{"formula": "reactant complex of the gas-phase ligand exchange Ru(Me-amd)2(CO)2 + SiH2I2 → Ru(Me-amd)I(CO)2 + SiH2IN(C(CH3)(NCH3))(CH3)", "case": "singlet; Me-amd: N,N'-dimethylacetamidinate", "xc": "ωB97M-V//ωB97X-D3(BJ)", "remark": "not checked against measurements", "H_rel (298 K, separated reactants as zero) [kJ/mol]": -59.1}
{"formula": "reactant complex of the gas-phase ligand exchange Ni(tmeda)Cl2 + SiH3N(CH3)2 → Ni(N(CH3)2)(tmeda)Cl + SiH3Cl", "case": "triplet; tmeda: tetramethylethylenediamine", "xc": "ωB97M-V//ωB97X-D3(BJ)", "remark": "not checked against measurements", "H_rel (298 K, separated reactants as zero) [kJ/mol]": -44.6}
{"formula": "pre-reaction complex of the gas-phase ligand exchange SnCl2 + In(CH3)3 → Sn(CH3)Cl + In(CH3)2Cl", "case": "singlet", "xc": "PBE0-D3(BJ)//ωB97X-D3(BJ)", "remark": "not checked against measurements", "H_rel (298 K, separated reactants as zero) [kJ/mol]": -21.0}
{"formula": "ligand-transfer intermediate in the gas-phase reaction BBr3 + TiCl4 → BBr2Cl + TiBrCl3", "case": "singlet, with both the old and the new bonds", "xc": "PW6B95-D3(BJ)//ωB97X-D3(BJ)", "remark": "not checked against measurements", "H_rel (298 K, separated reactants as zero) [kJ/mol]": 4.8}
{"formula": "reactant-side complex (gas-phase protolysis, Nb(OH)3F2 + H2O → Nb(OH)4F + HF)", "case": "singlet", "xc": "r2SCAN-D4//ωB97X-D3(BJ)", "remark": "not checked against measurements", "H_rel (298 K, separated reactants as zero) [kJ/mol]": -54.0}
{"formula": "reactant complex of the gas-phase oxidative addition Ir(C2H4)(acac) + HI → IrH(C2H4)(acac)I", "case": "singlet; acac: acetylacetonate", "xc": "PBE0-D3(BJ)//ωB97X-D3(BJ)", "remark": "not checked against measurements", "H_rel (298 K, separated reactants as zero) [kJ/mol]": -118.3}
{"formula": "reactant-side complex (gas-phase protolysis, InF3 + H2O2 → In(OOH)F2 + HF)", "case": "singlet", "xc": "ωB97M-V//ωB97X-D3(BJ)", "remark": "not checked against measurements", "H_rel (298 K, separated reactants as zero) [kJ/mol]": -96.6}
{"formula": "reactant complex of the gas-phase protolysis Nb(N(CH3)2)5 + CH3CH(CH3)OH → Nb(CH3CH(CH3)O)(N(CH3)2)4 + HN(CH3)2", "case": "singlet", "xc": "PBE0-D3(BJ)//ωB97X-D3(BJ)", "remark": "not checked against measurements", "H_rel (298 K, separated reactants as zero) [kJ/mol]": -20.1}
{"formula": "the reactant complex of the gas-phase abstraction Cu(dmap)2 + OH → Cu(CH3N(CH2)CH2CH(CH3)O)(dmap) + H2O", "case": "singlet; dmap: 1-dimethylamino-2-propoxide", "xc": "PW6B95-D3(BJ)//ωB97X-D3(BJ)", "remark": "not checked against measurements", "H_rel (298 K, separated reactants as zero) [kJ/mol]": -94.4}
{"formula": "the product complex of the gas-phase protolysis SiH3N(CH3)2 + CH3C(O)OH → SiH3OC(CH3)(O) + HN(CH3)2", "case": "singlet", "xc": "ωB97M-V//ωB97X-D3(BJ)", "remark": "not checked against measurements", "H_rel (298 K, separated reactants as zero) [kJ/mol]": -72.6}
{"formula": "ligand-transfer intermediate in the gas-phase reaction ZrCl4 + BBr3 → ZrBrCl3 + BBr2Cl", "case": "singlet, with both the old and the new bonds", "xc": "PW6B95-D3(BJ)//ωB97X-D3(BJ)", "remark": "not checked against measurements", "H_rel (298 K, separated reactants as zero) [kJ/mol]": -28.8}
{"formula": "reactant complex of the gas-phase abstraction Ir(Me-amd)(CO)2 + H → Ir(CH3NC(CH2)NCH3)(CO)2 + H2", "case": "doublet; Me-amd: N,N'-dimethylacetamidinate", "xc": "PBE0-D3(BJ)//ωB97X-D3(BJ)", "remark": "not checked against measurements", "H_rel (298 K, separated reactants as zero) [kJ/mol]": -137.4}
{"formula": "intermediate of the gas-phase ligand exchange Sc(Me-amd)Cp2 + SiH3N(CH3)2 → Sc(N(CH3)2)Cp2 + SiH3N(C(CH3)(NCH3))(CH3)", "case": "singlet, with both the old and the new bonds; Me-amd: N,N'-dimethylacetamidinate", "xc": "PW6B95-D3(BJ)//ωB97X-D3(BJ)", "remark": "not checked against measurements", "H_rel (298 K, separated reactants as zero) [kJ/mol]": 14.1}
{"formula": "product complex for the gas-phase ligand-exchange reaction NiCl2 + SiH2I2 → NiClI + SiH2ClI", "case": "triplet", "xc": "PBE0-D3(BJ)//ωB97X-D3(BJ)", "remark": "not checked against measurements", "H_rel (298 K, separated reactants as zero) [kJ/mol]": -80.1}
{"formula": "ligand-transfer intermediate in the gas-phase reaction RhHF5 + SiH4 → RhH2F4 + SiH3F", "case": "quartet, whose only reacting bonds are the old Rh-F and the new Si-F", "xc": "PBE0-D3(BJ)//ωB97X-D3(BJ)", "remark": "not checked against measurements; a species has a lower, rearranged form", "H_rel (298 K, separated reactants as zero) [kJ/mol]": -209.7}
{"formula": "pre-reaction complex of the gas-phase oxidative addition NiCl2 + SiH2Cl2 → Ni(SiH2Cl)Cl3", "case": "triplet", "xc": "ωB97M-V//ωB97X-D3(BJ)", "remark": "not checked against measurements", "H_rel (298 K, separated reactants as zero) [kJ/mol]": -41.3}
{"formula": "pre-reaction complex of the gas-phase ligand exchange WH3Cl2 + AlH3 → WH4Cl + AlH2Cl", "case": "doublet", "xc": "ωB97M-V//ωB97X-D3(BJ)", "remark": "not checked against measurements; strong spin-orbit coupling is left out", "H_rel (298 K, separated reactants as zero) [kJ/mol]": -136.0}
{"formula": "product complex of WCl6 + Al(N(CH3)2)3 = W(N(CH3)2)Cl5 + Al(N(CH3)2)2Cl (gas-phase ligand exchange)", "case": "singlet", "xc": "ωB97M-V//ωB97X-D3(BJ)", "remark": "not checked against measurements", "H_rel (298 K, separated reactants as zero) [kJ/mol]": -176.2}
{"formula": "pre-reaction complex of the gas-phase protolysis IrF6 + (CH3)2NNH2 → Ir(CH3N(CH3)NH)F5 + HF", "case": "quartet", "xc": "PBE0-D3(BJ)//ωB97X-D3(BJ)", "remark": "not checked against measurements; strong spin-orbit coupling is left out", "H_rel (298 K, separated reactants as zero) [kJ/mol]": -212.9}
{"formula": "reactant complex of the gas-phase oxidative addition Ru(cymene) + Si2H6 → Ru(cymene)(SiH3)2", "case": "triplet; cymene: p-cymene", "xc": "ωB97M-V//ωB97X-D3(BJ) (ωB97X-V for some structures)", "remark": "not checked against measurements", "H_rel (298 K, separated reactants as zero) [kJ/mol]": -16.5}
{"formula": "reactant complex of the gas-phase oxidative addition Rh(acac)(cod) + CH3OH → RhH(CH3O)(acac)(cod)", "case": "singlet; acac: acetylacetonate, cod: 1,5-cyclooctadiene", "xc": "PBE0-D3(BJ)//ωB97X-D3(BJ)", "remark": "not checked against measurements", "H_rel (298 K, separated reactants as zero) [kJ/mol]": -27.4}
{"formula": "product complex of the gas-phase ligand exchange Ir(acac)3 + BH3 → IrH(acac)2 + BH2OC(CH3)(CHC(CH3)(O))", "case": "singlet; acac: acetylacetonate", "xc": "PW6B95-D3(BJ)//ωB97X-D3(BJ)", "remark": "not checked against measurements", "H_rel (298 K, separated reactants as zero) [kJ/mol]": -152.4}
{"formula": "an intermediate of the gas-phase ligand exchange IrCl(CO)3 + SiH(CH3)3 → IrH(CO)3 + SiCl(CH3)3", "case": "singlet, whose only reacting bonds are the old Ir-Cl and the new Ir-H", "xc": "r2SCAN-D4//ωB97X-D3(BJ)", "remark": "not checked against measurements", "H_rel (298 K, separated reactants as zero) [kJ/mol]": -57.5}
{"formula": "product complex of the gas-phase ligand exchange Ni(acac)2 + Al(CH3)3 → Ni(acac)(CH3) + Al(acac)(CH3)2", "case": "triplet; acac: acetylacetonate", "xc": "PW6B95-D3(BJ)//ωB97X-D3(BJ)", "remark": "not checked against measurements; a ground state's spin is unsure", "H_rel (298 K, separated reactants as zero) [kJ/mol]": -128.6}